gallium monoarsenide (GaAs) [F-43m], ordered substitutional alloy with Sb occupying 1/8 of the As sites, cell formula Ga<sub>8</sub>As<sub>7</sub>Sb, SG F-43m, charge 0, tensile axis [111], other σ<sub>ij</sub> = 0 | DFT-r2SCAN | true tensile stress (at 1% tensile strain): 1.35 GPa | true tensile stress (at 2.5% tensile strain): 3.21 GPa | true tensile stress (at 5% tensile strain): 6.14 GPa | true tensile stress (at 7.5% tensile strain): 8.59 GPa | true tensile stress (at 10% tensile strain): 10.6 GPa | true tensile stress (at 12.5% tensile strain): 11.8 GPa
Pd [Fm-3m], in tension along [100], other stresses relaxed | RPBE (remark: past the first instability in r2SCAN) | true tensile stress (at 7.5% tensile strain): 5.33 GPa | true tensile stress (at 10% tensile strain): 7.61 GPa | true tensile stress (at 12.5% tensile strain): 10.1 GPa | true tensile stress (at 15% tensile strain): 12.5 GPa | true tensile stress (at 17.5% tensile strain): 14.7 GPa | true tensile stress (at 20% tensile strain): 16.4 GPa
boron monophosphide (BP) [F-43m], tensile axis ∥ [110], all other σ<sub>ij</sub> = 0 | DFT-r2SCAN | true tensile stress (at 15% tensile strain): 37.6 GPa | true tensile stress (at 17.5% tensile strain): 40.3 GPa | true tensile stress (at 20% tensile strain): 42.2 GPa
cadmium(II) telluride (CdTe) [F-43m], tensile axis ∥ [211], all other σ<sub>ij</sub> = 0 | RPBE | true tensile stress (at 1% tensile strain): 0.36 GPa | true tensile stress (at 2.5% tensile strain): 0.87 GPa | true tensile stress (at 5% tensile strain): 1.76 GPa | true tensile stress (at 7.5% tensile strain): 2.58 GPa | true tensile stress (at 10% tensile strain): 3.30 GPa | true tensile stress (at 12.5% tensile strain): 3.89 GPa
burnt lime (CaO) [Fm-3m], tensile axis ∥ [111], all other σ<sub>ij</sub> = 0 | RPBE (remark: past the first instability in r2SCAN) | true tensile stress (at 35% tensile strain): 43.9 GPa | true tensile stress (at 37.5% tensile strain): 44.5 GPa | true tensile stress (at 40% tensile strain): 44.7 GPa | true tensile stress (at 42.5% tensile strain): 44.6 GPa | true tensile stress (at 45% tensile strain): 44.2 GPa | true tensile stress (at 47.5% tensile strain): 43.8 GPa
Mo [Im-3m], ordered alloy with Ta on 1 of 16 Mo sites, neutral Mo15Ta cell of symmetry Pm-3m, in tension along [100], other stresses relaxed | DFT-r2SCAN | true tensile stress (at 1% tensile strain): 3.95 GPa | true tensile stress (at 2.5% tensile strain): 9.41 GPa | true tensile stress (at 5% tensile strain): 17.5 GPa | true tensile stress (at 7.5% tensile strain): 24.3 GPa | true tensile stress (at 10% tensile strain): 29.0 GPa | true tensile stress (at 12.5% tensile strain): 31.1 GPa
platinum dialuminide (PtAl<sub>2</sub>) [Fm-3m], fluorite structure, [111] tension superimposed on a constant hydrostatic tension of 2 GPa, other stress components relaxed, stress and strain relative to the hydrostatic state | RPBE (remark: past the first instability in r2SCAN) | true tensile stress (at 17.5% tensile strain): 12.1 GPa | true tensile stress (at 20% tensile strain): 12.6 GPa | true tensile stress (at 22.5% tensile strain): 13.0 GPa | true tensile stress (at 25% tensile strain): 13.3 GPa | true tensile stress (at 27.5% tensile strain): 13.6 GPa | true tensile stress (at 30% tensile strain): 13.5 GPa
aluminium nitride (AlN) [P6<sub>3</sub>mc], ordered substitutional alloy with B occupying 1/4 of the Al sites, wurtzite structure, neutral Al3BN4 cell of symmetry Cm, B fills whole (0001) planes, in tension along [0001], other stresses relaxed | DFT-PBEsol (remark: the cell distorts with no load, and only one orientation of that was followed; B has broken a bond, so the cell is no longer wurtzite) | true tensile stress (at 1% tensile strain): 3.89 GPa | true tensile stress (at 2.5% tensile strain): 9.96 GPa | true tensile stress (at 5% tensile strain): 20.3 GPa | true tensile stress (at 7.5% tensile strain): 30.0 GPa | true tensile stress (at 10% tensile strain): 38.5 GPa | true tensile stress (at 12.5% tensile strain): 45.6 GPa
Ni3Si [Pm-3m], L12 structure, in tension along [100], other stresses relaxed | DFT-PBEsol | true tensile stress (at 1% tensile strain): 2.36 GPa | true tensile stress (at 2.5% tensile strain): 5.96 GPa
indium monophosphide (InP) [F-43m], ordered substitutional alloy with Mn occupying 1/8 of the In sites, cell formula In<sub>7</sub>MnP<sub>8</sub>, SG F-43m, charge 0, tensile axis [111], other σ<sub>ij</sub> = 0 | DFT-r2SCAN | true tensile stress (at 1% tensile strain): 0.97 GPa | true tensile stress (at 2.5% tensile strain): 2.39 GPa | true tensile stress (at 5% tensile strain): 4.71 GPa | true tensile stress (at 7.5% tensile strain): 6.99 GPa | true tensile stress (at 10% tensile strain): 9.18 GPa | true tensile stress (at 12.5% tensile strain): 11.1 GPa
VAl3 [I4/mmm], D022 structure, in tension along [100], other stresses relaxed | RPBE | true tensile stress (at 1% tensile strain): 1.80 GPa | true tensile stress (at 2.5% tensile strain): 4.45 GPa | true tensile stress (at 5% tensile strain): 8.66 GPa | true tensile stress (at 7.5% tensile strain): 12.5 GPa | true tensile stress (at 10% tensile strain): 15.6 GPa | true tensile stress (at 12.5% tensile strain): 17.6 GPa
niobium(III) nitride (NbN) [Fm-3m], constant hydrostatic P = 8 GPa, tension ∥ [111], other σ<sub>ij</sub> relaxed, σ and ε referenced to the state under P alone | DFT-r2SCAN (remark: in r2SCAN the structure is unstable, or nearly so, even before it's strained) | true tensile stress (at 40% tensile strain): 101.2 GPa | true tensile stress (at 42.5% tensile strain): 105.4 GPa | true tensile stress (at 45% tensile strain): 108.3 GPa | true tensile stress (at 47.5% tensile strain): 110.1 GPa | true tensile stress (at 50% tensile strain): 111.1 GPa | true tensile stress (at 52.5% tensile strain): 111.5 GPa
elemental ruthenium (Ru) [P6<sub>3</sub>/mmc], ordered substitutional alloy with Cd occupying 1/16 of the Ru sites, cell formula Ru<sub>15</sub>Cd, SG P-6m2, charge 0, tensile axis [0001], other σ<sub>ij</sub> = 0 | DFT-r2SCAN (remark: run without spin, though a magnetic state lies lower at the highest stress) | true tensile stress (at 15% tensile strain): 30.0 GPa | true tensile stress (at 17.5% tensile strain): 29.3 GPa
zirconium trialuminide (ZrAl<sub>3</sub>) [I4/mmm], D0₂₃, [001] uniaxial tensile stress, other stress components relaxed to zero | DFT-r2SCAN | true tensile stress (at 1% tensile strain): 2.05 GPa | true tensile stress (at 2.5% tensile strain): 4.89 GPa | true tensile stress (at 5% tensile strain): 9.23 GPa | true tensile stress (at 7.5% tensile strain): 13.1 GPa | true tensile stress (at 10% tensile strain): 16.5 GPa | true tensile stress (at 12.5% tensile strain): 19.0 GPa
copper (Cu) [Fm-3m], ordered substitutional alloy with Mo occupying 1/16 of the Cu sites, Cu<sub>15</sub>Mo, no net charge, symmetry Im-3m, stretched along [110], other stresses zero | DFT-PBEsol | true tensile stress (at 1% tensile strain): 1.35 GPa | true tensile stress (at 2.5% tensile strain): 2.99 GPa | true tensile stress (at 5% tensile strain): 4.54 GPa | true tensile stress (at 6.2% tensile strain): 4.83 GPa | true tensile stress (at 6.9% tensile strain): 4.86 GPa | true tensile stress (at 7.2% tensile strain): 4.85 GPa
SiC [F-43m], in uniaxial strain normal to (110), lateral lattice held | DFT-r2SCAN | true tensile stress (at 18% tensile strain): 53.9 GPa | true tensile stress (at 21% tensile strain): 56.2 GPa | true tensile stress (at 24% tensile strain): 57.3 GPa | true tensile stress (at 27% tensile strain): 57.4 GPa | true tensile stress (at 30% tensile strain): 56.6 GPa | true tensile stress (at 33% tensile strain): 55.0 GPa